DFT results

| Crystal | Case | Functional | Remark | Result |
|---|---|---|---|---|
| H_i in amorphous InGaZnO$_4$ generated with a cooling rate of 3 K/ps | number of atoms: 168, sample index: 5, Fermi level: CBM, reference: ½H$_2$ | HISS | a learned potential made the glass; not checked against measurements | lowest defect formation energy over all sites, charge state +1 -0.46 eV; formation energy of the charge -1 defect at its most stable site, with only hydrides counted in the -1 state 0.30 eV |
| adlayer of TiCp on N/Ti-terminated TiN(100) | surface cell area 1.07 nm² | r2SCAN+rVV10//rev-vdW-DF2 | not checked against measurements | adlayer formation energy per adsorbate at 0.9/nm², with bulk Ti, gaseous CH$_4$ and gaseous H$_2$ as reference states 5.63 eV; adlayer formation energy per adsorbate at 5.6/nm², with bulk Ti, gaseous CH$_4$ and gaseous H$_2$ as reference states 5.70 eV |
| elementary step CH$_2$N* → HCN* + H* on the Al-terminated (110) surface of γ-TiAl | - | rev-vdW-DF2 | not checked against measurements | surface reaction energy ΔE, each adsorbate in its own cell -0.19 eV |
| CoCl$_2$ surface with (10-14) orientation | reaction Co(en)* + 2 Cl* → Co vacancy + CoCl2(en)(g) (en = ethylenediamine) at a top Co atom (originally bonded to 5 Cl), 1.49 nm² surface cell | HSE06-D3(BJ)//r2SCAN+rVV10 | not checked against measurements | E$_{des}$(etch product) 2.71 eV |